Q: What does DFT-PBEsol give for Ba$_2$SrAl$_2$SnO$_9$ in P-3m1, No. 164?
A: The mean density of states in a window of roughly ±0.4 eV centred on E$_F$ is 0.708 states/eV per atom and the ΔE$_{mix}$ vs. P-3m1 Sr$_3$Al$_2$SnO$_9$ and P-3m1 Ba$_3$Al$_2$SnO$_9$ is 1.218 meV atom⁻¹.

Q: What does hybrid DFT (HSE06) give for Y$_3$Zn$_2$Al$_3$ in Cmcm, No. 63?
A: The mean density of states in a window of roughly ±0.4 eV centred on E$_F$ is 0.538 states/eV per atom.

Task: estimate the HSE03 result for CeMo$_2$CSi$_2$ in P4/mmm, No. 123.
Answer: mean density of states in a window of roughly ±0.4 eV centred on E$_F$ 0.683 states/eV per atom

Q: What does N12 give for a Cd$_{\mathrm{Mg}}$ center in MgPd$_4$In$_3$ in I4/mmm, No. 139 (1-in-4 replacement)?
A: The mean density of states in a window of roughly ±0.4 eV centred on E$_F$ is 0.347 states/eV per atom.

Task: estimate the DFT (r2SCAN) result for an In$_{\mathrm{Mo}}$ center in MoP$_2$ in Cmc2$_1$, No. 36 (8.33% In doping).
Answer: mean density of states in a window of roughly ±0.4 eV centred on E$_F$ 0.228 states/eV per atom

Q: What does hybrid DFT (HSE06) give for Sr2N2I in P-1?
A: The mean density of states in a window of roughly ±0.4 eV centred on E$_F$ is 0.227 states/eV per atom.

Q: What does DFT-PBEsol give for a neutral Hf vacancy in HfZrMoRh in P4mm (32-atom cell)?
A: The mean density of states in a window of roughly ±0.4 eV centred on E$_F$ is 0.844 states/eV per atom.

Task: estimate the DFT (r2SCAN) result for a neutral Sc vacancy in YSc2Cu in Cmcm (32-atom cell).
Answer: mean density of states in a window of roughly ±0.4 eV centred on E$_F$ 1.071 states/eV per atom

Task: estimate the DFT (r2SCAN) result for Hf$_9$TiN$_4$ in P-1, No. 2 (mid pair).
Answer: mean density of states in a window of roughly ±0.4 eV centred on E$_F$ 0.524 states/eV per atom and pair interaction energy E$_{int}$ (negative values indicate attraction) -0.079 eV

Q: What does SCAN+rVV10 give for CdAg5Al10 in Cm (close pair)?
A: The mean density of states in a window of roughly ±0.4 eV centred on E$_F$ is 0.327 states/eV per atom.

Q: What does DFT-PBEsol give for Pt substituting for Au (8-fold site) in Mg4Au3Bi in R-3m (16.7% Pt)?
A: The mean density of states in a window of roughly ±0.4 eV centred on E$_F$ is 0.294 states/eV per atom.

Task: estimate the hybrid DFT (HSE06) result for a neutral O interstitial in Mg2Rh4SnGe in P4/mmm (32-atom cell).
Answer: mean density of states in a window of roughly ±0.4 eV centred on E$_F$ 0.236 states/eV per atom

Task: estimate the HISS result for an Y$_{\mathrm{La}}$ center in LaIrAl$_6$ in P4/mmm, No. 123 (1-in-4 replacement).
Answer: mean density of states in a window of roughly ±0.4 eV centred on E$_F$ 0.252 states/eV per atom

Q: What does HSEsol give for V$_2$W$_2$CN$_3$ in Fmm2, No. 42?
A: The mean density of states in a window of roughly ±0.4 eV centred on E$_F$ is 0.202 states/eV per atom.

Q: What does TM give for a neutral C interstitial in Ba3Ta2O7 in I4/mmm (24-atom cell)?
A: The mean density of states in a window of roughly ±0.4 eV centred on E$_F$ is 0.230 states/eV per atom.

Task: estimate the hybrid DFT (HSE06) result for Zr$_2$Zn$_3$Al$_3$ in Pmmm, No. 47.
Answer: mean density of states in a window of roughly ±0.4 eV centred on E$_F$ 0.241 states/eV per atom

Task: estimate the r2SCAN+SOC result for an Al$_{\mathrm{Cu}}^{0}$ center in Rh$_3$CuAl$_4$ in Pmmm, No. 47 (32-atom supercell).
Answer: mean density of states in a window of roughly ±0.4 eV centred on E$_F$ 0.299 states/eV per atom

Q: What does DFT-PBEsol give for a V$_{\mathrm{Ni}}^{0}$ center in perovskite LiNiH$_3$ (40-atom supercell)?
A: The mean density of states in a window of roughly ±0.4 eV centred on E$_F$ is 0.133 states/eV per atom.

Q: What does DFT-PBEsol give for a Cd$_{\mathrm{Pb}}$ center in PbO$_2$ in Pnma, No. 62 (6.25% Cd doping)?
A: The mean density of states in a window of roughly ±0.4 eV centred on E$_F$ is 0.679 states/eV per atom.

Task: estimate the WC result for a Ge$_{\mathrm{Nb}}$ center in cubic BaNbO$_3$ (25% Ge doping).
Answer: mean density of states in a window of roughly ±0.4 eV centred on E$_F$ 0.299 states/eV per atom

Task: estimate the DFT-PBEsol result for a Pt$_{\mathrm{Ni}}$ center in TiCoNiCu in F-43m, No. 216 (1-in-8 replacement).
Answer: mean density of states in a window of roughly ±0.4 eV centred on E$_F$ 0.606 states/eV per atom

Task: estimate the hybrid DFT (HSE06) result for ThOsSi$_3$ in I4mm, No. 107.
Answer: mean density of states in a window of roughly ±0.4 eV centred on E$_F$ 0.270 states/eV per atom

Task: estimate the DFT (LDA) result for Mo substituting for Cr in CrAu5 in Cmmm (1 in 4).
Answer: mean density of states in a window of roughly ±0.4 eV centred on E$_F$ 0.608 states/eV per atom, electron spin polarization in an energy window around E$_F$ 0.47 %, total magnetization of the cell 2.949 μB and max. atomic spin moment m$_s$ 3.611 μB

Q: What does r2SCAN+rVV10 give for a V$_{\mathrm{Ni}}^{0}$ center (site 1 of 3) in PtNi$_5$Al$_6$ in Pmmm, No. 47 (24-atom supercell)?
A: The mean density of states in a window of roughly ±0.4 eV centred on E$_F$ is 0.401 states/eV per atom.

Task: estimate the AM05 result for Lu$_5$Tl$_3$ in P6$_3$/mcm, No. 193.
Answer: mean density of states in a window of roughly ±0.4 eV centred on E$_F$ 0.995 states/eV per atom

Task: estimate the hybrid DFT (HSE06) result for SrPtAl2Si in Fmm2.
Answer: mean density of states in a window of roughly ±0.4 eV centred on E$_F$ 0.279 states/eV per atom

Q: What does rev-vdW-DF2 give for a B$_{\mathrm{C}}$ center in MgHf$_2$C in R-3m, No. 166 (1-in-13 replacement)?
A: The mean density of states in a window of roughly ±0.4 eV centred on E$_F$ is 0.419 states/eV per atom.

Task: estimate the DFT-PBEsol result for a Ru$_{\mathrm{Mn}}$ center in Mn$_3$Pt in Pm-3m, No. 221 (8.33% Ru doping) (remark: doubtful).
Answer: mean density of states in a window of roughly ±0.4 eV centred on E$_F$ 0.942 states/eV per atom, electron spin polarization in an energy window around E$_F$ 6.63 % and max. atomic spin moment m$_s$ 2.718 μB

Q: What does TPSS give for a V$_{\mathrm{Al}}^{0}$ center in Pt$_6$PdAl in P4/mmm, No. 123 (32-atom supercell)?
A: The mean density of states in a window of roughly ±0.4 eV centred on E$_F$ is 1.009 states/eV per atom.

Q: What does DFT (LDA) give for Mn5Al8 in R3m?
A: The mean density of states in a window of roughly ±0.4 eV centred on E$_F$ is 0.733 states/eV per atom and the max. atomic spin moment m$_s$ is 0.000 μB.

Q: What does WC give for a Hf$_{\mathrm{Ta}}$ center in TaVAl$_6$ in P4/mmm, No. 123 (1-in-4 replacement)?
A: The mean density of states in a window of roughly ±0.4 eV centred on E$_F$ is 0.278 states/eV per atom.

Task: estimate the optB88-vdW result for ScCoP in Pnma, No. 62.
Answer: mean density of states in a window of roughly ±0.4 eV centred on E$_F$ 0.707 states/eV per atom